DFT results

* MgInAlP₂Se (space group Pc): a search for surface states (r²SCAN+rVV10) calculated part of the gap that surface states fill 0.01 eV, calculated reach of filled surface states into the gap 0.01 eV, calculated reach of empty surface states into the gap 0.00 eV
* ZnScAlO4 (space group P2/m): a search for surface states (r²SCAN) calculated part of the gap that surface states fill 0.04 eV, calculated reach of filled surface states into the gap 0.00 eV, calculated reach of empty surface states into the gap 0.04 eV